DFT results

crystal & system & method & remark & result \\
\hline
bixbyite yttrium oxide & Si_Y-N_O associate, charge +3, spin 1/2, on the Y site with 6 O at a mean 2.28 Å, about C1 symmetry, nucleus: O with 4 Y at 2.22 to 2.35 Å, 3.12 Å from the atom with the most spin & r²SCAN on HSE06 geometries & in a test radical the isotropic part was over 25% off the all-electron value & a_iso(¹⁷O) -2.02 MHz; ¹⁷O dipolar hyperfine coupling T (A∥ = a_iso + 2T) -1.57 MHz \\
RuOF4 + HBr → RuOBrF3 + HF (gas-phase protonolysis) & - & PW6B95-D3(BJ)//ωB97X-D3(BJ) & the same calculation in ωB97M-V missed its lab check on activation energies; part of the path wasn't followed, so the barrier may be higher & enthalpy of the singlet transition state relative to the separated reactants at 298 K 36.4 kJ mol⁻¹ \\